{"compound": "LaBiIn2O6", "space_group": "Pmn21", "system": "-1% biaxial strain in the (010) plane", "method": "PBEsol", "volume [Å³/atom]": 14}
{"compound": "RhCu7", "space_group": "#187", "system": "at 2.5 GPa", "method": "MACE-MPA-0 (machine-learned potential)", "volume [Å³/atom]": 13}
{"compound": "post-aragonite CaCO3", "space_group": "#59", "method": "HSE06", "remark": "doubtful", "mean electron effective mass [m_e]": 3.53}
{"compound": "Ba2PtPdPb4", "space_group": "Amm2", "method": "vdW-DF-C09", "remark": "doubtful: it includes the strain energy of another functional's geometry", "formation energy [eV/atom]": -0.6}
{"compound": "ordered MgPt2Al0.5Ga1.5", "space_group": "#5", "method": "PET-OMAD-S (machine-learned potential)", "volume [Å³/atom]": 17}
{"compound": "Pd2SbTe3", "space_group": "P-3m1", "method": "LDA", "density of states within about 0.4 eV of the Fermi level [states/eV per atom]": 0.488}
{"compound": "ordered In0.6Al0.4As0.4Sb0.6", "space_group": "#160", "method": "SevenNet-l3i5 (machine-learned potential)", "volume [Å³/atom]": 31}
{"compound": "Ti3MoCu3", "space_group": "R3m", "method": "PBEsol", "volume [Å³/atom]": 14}
{"compound": "CaOsPtSi2", "space_group": "#119", "method": "TM", "volume [Å³/atom]": 17}
{"compound": "cubic SnO2", "space_group": "#205", "expt.": "SnO2 (P42/mnm): electron mass 0.3 m_e (density-of-states)", "method": "revTPSS", "mean electron effective mass [m_e]": 0.14}
{"compound": "Rh3Ni3Ru2Al8", "space_group": "#123", "system": "P4/mmm order with 50% unlike pairs", "method": "r²SCAN", "density of states within about 0.4 eV of the Fermi level [states/eV per atom]": 0.327}
{"compound": "In3Al3P5Sb", "space_group": "#156", "system": "+3% biaxial strain in the (10-10) plane", "method": "PBEsol", "density of states within about 0.4 eV of the Fermi level [states/eV per atom]": 0.123, "energy relative to the unstrained cell [meV/atom]": 15.80, "mean in-plane stress, positive in tension [GPa]": 3.445}
{"compound": "SrAg2GeS2Se2", "space_group": "#1", "system": "-1% biaxial strain in the (010) plane", "method": "MACE-MPA-0 (machine-learned potential)", "volume [Å³/atom]": 24}
{"compound": "TaCoPtAl5", "space_group": "#25", "method": "r2SCAN+rVV10", "volume [Å³/atom]": 14}
{"compound": "MnS6F2", "space_group": "#12", "method": "OFR2", "mean electron effective mass [m_e]": 0.87}
{"compound": "V5Al4", "space_group": "#139", "system": "+1% biaxial strain in the (110) plane, other dimensions held", "method": "r²SCAN", "remark": "doubtful", "energy relative to the unstrained cell [meV/atom]": 2.850}
{"compound": "NaLiMnS2", "space_group": "#8", "method": "evGW@r2SCAN", "computed band gap [eV]": 5.1}
{"compound": "LuRu2GeSi", "space_group": "#107", "method": "r²SCAN", "formation energy [eV/atom]": -0.8}
{"compound": "CoSn2", "space_group": "#140", "system": "+1.6% biaxial strain in the (100) plane, other dimensions held", "method": "WC", "density of states within about 0.2 eV of the Fermi level [states/eV per atom]": 0.558}
{"compound": "Ta2CrAg", "space_group": "#123", "method": "MACE-MPA-0 (machine-learned potential)", "remark": "doubtful: it relaxed to a cell whose proportions differ from the given one's by over 8%", "bulk modulus [GPa]": 123}
{"compound": "hexagonal WSi2", "space_group": "P6222", "system": "+2% uniaxial strain along [0001]", "method": "vdW-DF3-opt1", "energy relative to the unstrained cell [meV/atom]": 5.075, "uniaxial stress, positive in tension [GPa]": 6.107}
{"compound": "Zr3Pd4In2", "space_group": "P-3m1", "system": "at 9 GPa", "method": "HSE06", "volume [Å³/atom]": 17}
{"compound": "LaAu2Si2", "space_group": "#129", "method": "HSE06", "computed band gap [eV]": 0.0}
{"compound": "CrIr3", "space_group": "#221", "system": "+0.75% uniaxial strain along [111]", "method": "PBEsol", "volume [Å³/atom]": 14}